vdW-DF2 gives NbWSe4 (C2/m) (+2% equibiaxial strain in (100), other strain components zero) (remark: doubtful) a density of states N(E) averaged over approximately EF ± 0.4 eV of 0.473 states/eV per atom.

DFT (PBEsol) gives Ta2NbN3 (Imm2) ((001) biaxial strain, ε = +1.2%) a density of states N(E) averaged over approximately EF ± 0.4 eV of 0.125 states/eV per atom, an elastic strain energy of 6.159 meV atom⁻¹ and an average in-plane stress (σxx + σyy)/2 (tensile > 0) of 7.353 GPa.

DFT (r2SCAN) gives Ga3N2P (P63mc) (at 1.5 GPa) a density of states N(E) averaged over approximately EF ± 0.4 eV of 0.049 states/eV per atom.

DFT (PBE) predicts that Sn2Si4CGe5 (Cm) (at p = 2 GPa) has a density of states N(E) averaged over approximately EF ± 0.4 eV of 0.133 states/eV per atom.